Computed values

With r2SCAN+rVV10 with HSE06 band edges, we obtain for a calcium monovacancy in rhombohedral As$_6$Ca$_8$Sr in No. 148 (6c site at fractional coordinates (0, 0, 0.33), growth optimized for forming this defect) a defect formation energy of the 0 charge state for E$_F$ at the valence band edge of 2.84 eV, a defect formation energy of the -1 charge state for E$_F$ at the valence band edge of 2.88 eV and a defect formation energy of the -2 charge state for E$_F$ at the valence band edge of 3.04 eV.